| Compound | Space group | experiment | Functional | Result |
|---|---|---|---|---|
| BeAlBS4 | I-4 | - | r2SCAN | magnetic moment per atom 0.00 μ_B/atom |
| SmRhSe₃ | Pnma | - | r2SCAN | ρ_calc 7.65 g/cm³; E_hull (compound itself excluded from the hull) 18 meV per atom |
| barium metaniobate | Pbcn | - | r2SCAN | enthalpy of formation -3.09 eV per atom |
| Na₂Sr₂(SO₄)₃ | I2₁3 | - | HSE06 | computed minimum direct energy gap 7.20 eV; computed band gap in the presence of spin-orbit coupling 7.12 eV; ρ_calc 3.08 g/cm³; E_hull (compound itself excluded from the hull) 45 meV per atom |
| Ca₆FeN₅(011) | Pbcm | - | r2SCAN | specific surface energy 1.03 J m-2 |
| MgGaCrO₄ | P4₁22 | - | r2SCAN+U | enthalpy of formation -2.56 eV per atom |
| PtTaN₂ | P6₃/mmc | - | r2SCAN, harmonic | lowest Γ-point optical phonon frequency (r2SCAN, negative if imaginary) 34 cm⁻¹; r2SCAN maximum zone-center phonon frequency without the nonanalytic correction 792 cm⁻¹; ω_min at cell-doubling q-points (r2SCAN, negative if imaginary) -111 cm⁻¹; frequency of the leading phonon instability in r²SCAN (negative, 0 if no mode is unstable) -121 cm⁻¹; maximum phonon frequency (r2SCAN) 792 cm⁻¹ |
| monoclinic nickel diphosphide | - | band gap 0.5 eV (monoclinic, polycrystal, thermal gap extrapolated to 0 K, resistivity vs temperature) | HSE06 | computed minimum direct energy gap 1.50 eV |
| Bi2O2(TeO3) | Cmce | - | r2SCAN+rVV10 | magnetic moment per atom 0.00 μ_B/atom |
| AcHO | P4/nmm | - | HSE06 | computed electronic band gap 3.96 eV |
| Li₆Cu₂ZnGe₃ | Imm2 | - | r2SCAN+rVV10 | volume 13.1 Å³ per atom |
| Zr₅RuSb₃(213̄0) | P6₃/mcm | - | r2SCAN | work function φ 3.89 eV |